* monoclinic Cl₆Rb₃Y (C2/c, No. 15): r2SCAN+SOC magnitude of the valence-band spin splitting 0.00 meV, valence-band spin-splitting coefficient α 0.00 eV Å, spin splitting ΔCB 0.00 meV, conduction-band spin-splitting coefficient α 0.00 eV Å
* monoclinic Br₂Cl₂K₂Sr (C2/m, No. 12): r2SCAN+SOC magnitude of the valence-band spin splitting 0.00 meV, valence-band spin-splitting coefficient α 0.00 eV Å, spin splitting ΔCB 0.00 meV, conduction-band spin-splitting coefficient α 0.00 eV Å
* Ca2H3Br (P-3m1): r2SCAN+SOC magnitude of the valence-band spin splitting 0.00 meV, valence-band spin-splitting coefficient α 0.00 eV Å, spin splitting ΔCB 0.00 meV, conduction-band spin-splitting coefficient α 0.00 eV Å
* orthorhombic Rh₂Sb₂ScV (Pmn2₁, No. 31): r2SCAN+SOC magnitude of the valence-band spin splitting 0.00 meV, valence-band spin-splitting coefficient α 0.14 eV Å, spin splitting ΔCB 17 meV
* C16H13BrOS (Cc): r2SCAN+SOC magnitude of the valence-band spin splitting 0.00 meV, spin splitting ΔCB 0.00 meV
* trigonal F₆K₂Se (P3̄m1, No. 164): r2SCAN+SOC magnitude of the valence-band spin splitting 0.00 meV, valence-band spin-splitting coefficient α 0.00 eV Å, spin splitting ΔCB 0.00 meV, conduction-band spin-splitting coefficient α 0.00 eV Å
* trigonal AcO₆ScW (P3̄1c, No. 163): r2SCAN+SOC magnitude of the valence-band spin splitting 0.00 meV, valence-band spin-splitting coefficient α 0.00 eV Å, spin splitting ΔCB 0.00 meV, conduction-band spin-splitting coefficient α 0.00 eV Å
* monoclinic O₅PSb (C2/c, No. 15): r2SCAN+SOC magnitude of the valence-band spin splitting 0.00 meV, valence-band spin-splitting coefficient α 0.00 eV Å, spin splitting ΔCB 0.00 meV, conduction-band spin-splitting coefficient α 0.00 eV Å
* orthorhombic CaClO₂Sb (Cmcm, No. 63): r2SCAN+SOC magnitude of the valence-band spin splitting 0.00 meV, valence-band spin-splitting coefficient α 0.00 eV Å, spin splitting ΔCB 0.00 meV, conduction-band spin-splitting coefficient α 0.00 eV Å
* monoclinic AcAlO₈P₂ (C2/m, No. 12): r2SCAN+SOC magnitude of the valence-band spin splitting 0.00 meV, valence-band spin-splitting coefficient α 0.00 eV Å, spin splitting ΔCB 0.00 meV, conduction-band spin-splitting coefficient α 0.00 eV Å
* tetragonal Cl₄Li₂Pt (P4/mmm, No. 123): r2SCAN+SOC magnitude of the valence-band spin splitting 0.00 meV, valence-band spin-splitting coefficient α 0.00 eV Å, spin splitting ΔCB 0.00 meV, conduction-band spin-splitting coefficient α 0.00 eV Å
* rhombohedral N₂O₂Pd (R3̄m, No. 166): r2SCAN+SOC magnitude of the valence-band spin splitting 0.00 meV, valence-band spin-splitting coefficient α 0.00 eV Å, spin splitting ΔCB 0.00 meV, conduction-band spin-splitting coefficient α 0.00 eV Å
* tetragonal Cl₂F₄K₂Sn (I4/mmm, No. 139): r2SCAN+SOC magnitude of the valence-band spin splitting 0.00 meV, valence-band spin-splitting coefficient α 0.00 eV Å, spin splitting ΔCB 0.00 meV, conduction-band spin-splitting coefficient α 0.00 eV Å
* Cs2Se2S (Cmc21): r2SCAN+SOC magnitude of the valence-band spin splitting 6 meV, spin splitting ΔCB 0.00 meV, conduction-band spin-splitting coefficient α 0.15 eV Å
* monoclinic C₁₅H₁₀F₅NO (Cc, No. 9): r2SCAN+SOC magnitude of the valence-band spin splitting 0.00 meV, spin splitting ΔCB 0.00 meV
* RbTiSe3 (P-1): r2SCAN+SOC magnitude of the valence-band spin splitting 0.00 meV, valence-band spin-splitting coefficient α 0.00 eV Å, spin splitting ΔCB 0.00 meV, conduction-band spin-splitting coefficient α 0.00 eV Å